DFT results

| crystal | system | theory | remark | barrier for the wall to step through the defect (easier direction) [eV] | barrier for the wall to step through the defect (harder direction) [eV] | highest overall climb for the wall to pass the defect (easier direction) [eV] | highest overall climb for the wall to pass the defect (harder direction) [eV] | barrier for the same area of wall without the defect [eV] |
|---|---|---|---|---|---|---|---|---|
| Zr-doped 180° (010) domain wall (Zr on the Hf site) in the polar orthorhombic Pca2_1 phase of Hf0.5Zr0.5O2 | tetragonal pattern preserved, polar layers aligned, layered cation order alternating along c, ε = -1% biaxial ⊥ polar axis, q = 0, site (0, 0, 0) in the non-polar parent cell, 53 Å² of wall per defect, O kept within its cation tetrahedron during wall motion | r2SCAN on r2SCAN+rVV10 geometries | not checked against measurements | 0.076 | 0.109 | 0.143 | 0.148 | 0.116 |